DFT results

SrSn3Nb8O24 (space group C2) was studied in DFT-r2SCAN, where its bulk modulus B equals 110 GPa.
CsAcTa2O7 (space group P4/mmm) was studied in DFT-r2SCAN, where its bulk modulus B equals 86 GPa.
Within r²SCAN+rVV10, GeNb2Mo2S8 (space group Imm2) is found to have a bulk modulus B of 91 GPa.
Within DFT-r2SCAN, Co8Al (space group I4/mmm) is found to have a bulk modulus B of 197 GPa.
SrSbF7 (space group P-1) was studied in DFT-r2SCAN, where its bulk modulus B equals 35 GPa.
Cs6LiGa4NbS12 (space group C2) was studied in DFT-r2SCAN, where its bulk modulus B equals 16 GPa.
Cs16W7O29 (space group P1) was studied in DFT-r2SCAN, where its bulk modulus B equals 18 GPa.
Within DFT-r2SCAN, Na3SeF (space group Pm-3m) is found to have a bulk modulus B of 38 GPa.
Ni5B2 (space group C2/c) was studied in DFT-r2SCAN, where its bulk modulus B equals 249 GPa.
Within DFT-r2SCAN, NaLiLa4Co2O12 (space group P21/c) is found to have a bulk modulus B of 110 GPa.
Within DFT-r2SCAN, Ge3Ir2S3 (space group R-3) is found to have a bulk modulus B of 128 GPa.
Within DFT-r2SCAN, TiCrC2 (space group P21/m) is found to have a bulk modulus B of 259 GPa.
Within DFT-r2SCAN, TiTaPd6 (space group P63/mmc) is found to have a bulk modulus B of 213 GPa.
Within DFT-r2SCAN, NaLi17O9 (space group Imm2) is found to have a bulk modulus B of 82 GPa.
Within DFT-r2SCAN, SrBeF4 (strontium fluoroberyllate) (space group P21/c) is found to have a bulk modulus B of 60 GPa.
Mg4PtF12 (space group P21212) was studied in DFT-r2SCAN, where its bulk modulus B equals 61 GPa.
Lu2Se3 (space group Fddd) was studied in DFT-r2SCAN, where its bulk modulus B equals 48 GPa.
SmPd2Pb (space group P63/mmc) was studied in DFT-r2SCAN, where its bulk modulus B equals 103 GPa.
GdMgBO4 (space group Pnma) was studied in DFT-r2SCAN, where its bulk modulus B equals 127 GPa.
Within DFT-r2SCAN, Sr3As2O6 (space group R-3c) is found to have a bulk modulus B of 76 GPa.
Within r²SCAN+rVV10, TaTe4 (tantalum tetratelluride) (space group P4/ncc) is found to have a bulk modulus B of 42 GPa.
Within DFT-r2SCAN, TcGe (space group P213) is found to have a bulk modulus B of 209 GPa.
Ti11Ta7Sn9C12 (space group Cm) was studied in DFT-r2SCAN, where its bulk modulus B equals 158 GPa.
Within r²SCAN+rVV10, CsAlTa8SiTe8 (space group P4) is found to have a bulk modulus B of 35 GPa.
Within DFT-r2SCAN, Ca7Zn4Ge6 (space group Cmmm) is found to have a bulk modulus B of 53 GPa.
NiTeO3 (nickel tellurite) (space group Pbca) was studied in r²SCAN+U, where its bulk modulus B equals 67 GPa.
Ba2Sr2Zr3O8Se2 (space group I4/mmm) was studied in DFT-r2SCAN, where its bulk modulus B equals 102 GPa.
Within DFT-r2SCAN, Zn23Be2S24 (space group Cm) is found to have a bulk modulus B of 75 GPa.
Within DFT-r2SCAN, LaNi2Zn3 (space group Amm2) is found to have a bulk modulus B of 102 GPa.
Sn13Ge4 (space group Fd-3m) was studied in DFT-r2SCAN, where its bulk modulus B equals 42 GPa.
Within r²SCAN+rVV10, PdSb18Te9 (space group P2/m) is found to have a bulk modulus B of 37 GPa.
BiFeO4 (space group I41md) was studied in r²SCAN+U+rVV10, where its bulk modulus B equals 175 GPa.